DFT results

| Compound | Space group | Case | Method | Remark | Result |
|---|---|---|---|---|---|
| orthorhombic TiMo5 | No. 65 | on the lattice of HfMo5 | PET-OMat-S (machine-learned potential) | - | shear modulus (Hill average) 74.18 GPa; Young's modulus (Hill average) 196.5 GPa; Poisson's ratio (Hill average) 0.324; longitudinal speed of sound in a polycrystal 5.677 km/s; transverse speed of sound in a polycrystal 2.895 km/s; elastic Debye temperature 379.4 K |
| orthorhombic Ba3Mn2O7 | No. 44 | - | SevenNet-l3i5 (machine-learned potential) | doubtful | shear modulus (Hill average) 46.80 GPa; Young's modulus (Hill average) 118.1 GPa; Poisson's ratio (Hill average) 0.262; longitudinal speed of sound in a polycrystal 4.911 km/s; transverse speed of sound in a polycrystal 2.788 km/s; elastic Debye temperature 377.9 K |
| trigonal CaZrSeO6 | No. 149 | - | GGA-PBEsol | - | shear modulus (Hill average) 48.02 GPa; Young's modulus (Hill average) 125.0 GPa; elastic constant C11 237.9 GPa; elastic constant C12 126.0 GPa; elastic constant C13 53.24 GPa |
| tetragonal LiReO4 | No. 110 | - | GGA-PBEsol | - | shear modulus (Hill average) 10.01 GPa; Young's modulus (Hill average) 26.61 GPa; elastic constant C11 36.38 GPa; elastic constant C12 14.65 GPa; elastic constant C13 24.16 GPa |
| orthorhombic FePt2Co | No. 47 | - | PET-OMat-S (machine-learned potential) | - | shear modulus (Hill average) 130.9 GPa; Young's modulus (Hill average) 239.6 GPa; Poisson's ratio (Hill average) -0.085; longitudinal speed of sound in a polycrystal 3.896 km/s; transverse speed of sound in a polycrystal 2.860 km/s; elastic Debye temperature 389.3 K |
| orthorhombic Mn2SeTe | No. 59 | - | SevenNet-l3i5 (machine-learned potential) | not the ground state | shear modulus (Hill average) 28.80 GPa; Young's modulus (Hill average) 70.81 GPa; Poisson's ratio (Hill average) 0.229; longitudinal speed of sound in a polycrystal 3.705 km/s; transverse speed of sound in a polycrystal 2.196 km/s; elastic Debye temperature 258.4 K |
| orthorhombic PbMgSn2Se4 | No. 65 | - | MACE-MPA-0 (machine-learned potential) | - | shear modulus (Hill average) 19.65 GPa; Young's modulus (Hill average) 52.05 GPa; Poisson's ratio (Hill average) 0.324; longitudinal speed of sound in a polycrystal 3.515 km/s; transverse speed of sound in a polycrystal 1.792 km/s; elastic Debye temperature 200.2 K |
| rhombohedral CuAuSn6 | No. 148 | - | SevenNet-0 (machine-learned potential) | - | shear modulus (Hill average) 10.29 GPa; Young's modulus (Hill average) 29.11 GPa; elastic constant C11 72.97 GPa; elastic constant C12 55.59 GPa; elastic constant C13 47.67 GPa; elastic constant C33 65.06 GPa |
| rhombohedral TeO3 | No. 167 | - | GGA-PBEsol | - | shear modulus (Hill average) 100.5 GPa; Young's modulus (Hill average) 225.0 GPa; elastic constant C11 200.4 GPa; elastic constant C12 -17.47 GPa; elastic constant C13 82.63 GPa; elastic constant C33 259.4 GPa |
| rhombohedral Sc4Ni3In | No. 166 | - | PET-OMat-S (machine-learned potential) | - | shear modulus (Hill average) 31.43 GPa; Young's modulus (Hill average) 84.83 GPa; elastic constant C11 139.4 GPa; elastic constant C12 80.63 GPa; elastic constant C13 63.86 GPa; elastic constant C33 151.2 GPa |
| tetragonal Cu12InSn2 | No. 87 | - | PET-OMAD-S (machine-learned potential) | - | shear modulus (Hill average) 26.95 GPa; Young's modulus (Hill average) 75.19 GPa; elastic constant C11 151.0 GPa; elastic constant C12 87.02 GPa; elastic constant C13 117.6 GPa; elastic constant C33 132.6 GPa |
| FePtPd2 | P3m1 | - | EAM (force field) | - | shear modulus (Hill average) 54.61 GPa; Young's modulus (Hill average) 150.4 GPa; elastic constant C11 313.1 GPa; elastic constant C12 200.4 GPa; elastic constant C13 141.1 GPa; elastic constant C33 270.8 GPa |
| tetragonal Ag5SnSb | No. 123 | - | SevenNet-0 (machine-learned potential) | doubtful: it relaxed to a cell whose proportions differ from the given one's by over 8% | shear modulus (Hill average) 13.58 GPa; Young's modulus (Hill average) 38.21 GPa; elastic constant C11 80.69 GPa; elastic constant C12 54.97 GPa; elastic constant C13 64.59 GPa; elastic constant C33 96.40 GPa |
| trigonal HgZn7S6Se2 | No. 156 | - | PET-OMat-S (machine-learned potential) | - | shear modulus (Hill average) 28.84 GPa; Young's modulus (Hill average) 74.85 GPa; elastic constant C11 100.1 GPa; elastic constant C12 45.20 GPa; elastic constant C13 36.14 GPa; elastic constant C33 120.5 GPa |
| tetragonal Hf4MoWPb2 | No. 123 | - | MACE-MPA-0 (machine-learned potential) | doubtful: it relaxed to a cell whose proportions differ from the given one's by over 8% | shear modulus (Hill average) 39.66 GPa; Young's modulus (Hill average) 106.1 GPa; elastic constant C11 203.9 GPa; elastic constant C12 109.3 GPa; elastic constant C13 97.44 GPa; elastic constant C33 94.80 GPa |
| tetragonal Ba2TaPt4Si3 | No. 115 | - | PET-OMat-S (machine-learned potential) | - | shear modulus (Hill average) 32.74 GPa; Young's modulus (Hill average) 87.82 GPa; elastic constant C11 151.3 GPa; elastic constant C12 55.05 GPa; elastic constant C13 78.41 GPa; elastic constant C33 107.5 GPa |